Calculated properties

Crystal  Method  Remark  Result
rhombohedral strontium orthovanadate (0001) with a cubic SiC2N4(111) overlayer  r2SCAN+rVV10 with HSE06 band edges  -  VBM of SiC2N4 relative to Sr3V2O8 1.67 eV; CBM of SiC2N4 relative to Sr3V2O8 2.00 eV
tetragonal AlGaAs2(100) [zincblende (110)] with a tetragonal copper gallium diselenide (110) overlayer  r2SCAN+rVV10  not checked against measurements  VBM of CuGaSe2 relative to AlGaAs2 0.21 eV; CBM of CuGaSe2 relative to AlGaAs2 -0.59 eV
I-42d ZnGeAs2(110) on P-4m2 Ga2AsP(112) [zincblende (110)], fit 2  r2SCAN+rVV10 with dielectric-dependent hybrid r2SCAN band edges  not checked against measurements  VBM of ZnGeAs2 relative to Ga2AsP 0.32 eV; CBM of ZnGeAs2 relative to Ga2AsP -0.55 eV
tetragonal InGaP2(112) [zincblende (110)] with a tetragonal zinc germanium arsenide (110) overlayer, lattice match 2  HSE06  not checked against measurements  VBM of ZnGeAs2 relative to InGaP2 0.45 eV; CBM of ZnGeAs2 relative to InGaP2 -0.30 eV
orthorhombic beryllium aluminate (101) with a 4H silicon carbide (11-20) overlayer  r2SCAN+rVV10 with HSE06 band edges  -  VBM of SiC relative to BeAl2O4 1.81 eV; CBM of SiC relative to BeAl2O4 -3.45 eV
orthorhombic distrontium silicide (100) with an orthorhombic dicalcium stannide (100) overlayer  r2SCAN+rVV10 with HSE06 band edges  -  VBM of Ca2Sn relative to Sr2Si 0.64 eV; CBM of Ca2Sn relative to Sr2Si 0.22 eV
tetragonal magnesium fluoride (110) with a 4H silicon carbide (10-10) overlayer  r2SCAN+rVV10 with HSE06 band edges  -  VBM of SiC relative to MgF2 5.86 eV; CBM of SiC relative to MgF2 -0.63 eV
cubic zinc gallate (110) with a cubic lanthanum oxide (110) overlayer  r2SCAN+rVV10 with HSE06 band edges  -  VBM of La2O3 relative to ZnGa2O4 1.14 eV; CBM of La2O3 relative to ZnGa2O4 1.63 eV